zincblende AlN with 16.7% Sc cation substitution, unstressed, disorder represented by a single Al40Sc8N48 quasirandom cell by HSE06 on r²SCAN+rVV10 geometries (remark: not checked against measurements) → energy referenced to the wurtzite polymorph 68.3 meV per formula unit
bare Ru(0001), surface Ru atom (bonded to 9 Ru, and to Hf of the adsorbate; level with the adsorbate-free surface's top heavy atom) beside the adsorbed product of the step Hf(NMe2)4 → Hf(NMe2)3* + NMe2*, coverage 0.99 per nm² by r²SCAN ΔSCF on r²SCAN+rVV10 geometries (remark: its lab check passed, but had no case like this; the product may have lower forms) → Ru 3d5/2 core-electron binding energy (CEBE) from EF on a scale anchored to one measured line 279.54 eV, Ru 3d5/2 chemical shift referenced to the substrate's own Ru 3d5/2 line -0.45 eV, initial-state contribution to the Ru 3d5/2 core-level shift relative to the substrate peak -0.47 eV, final-state component of the Ru 3d5/2 CLS (referenced to the substrate line) 0.02 eV